Cs3As in P63cm, (21-30) surface by r2SCAN+rVV10 (remark: may be polar) → surface energy per unit area 0.27 J/m²
NbGaSi (131) surface in No. 63 by r2SCAN → surface energy per unit area 1.78 J/m²
Ta7Rh21Pt12 (0001) surface in No. 187 by PBEsol → surface energy per unit area 1.48 J/m²
LaYB2O6 in P-1, (010) surface by r2SCAN → surface energy per unit area 1.04 J/m²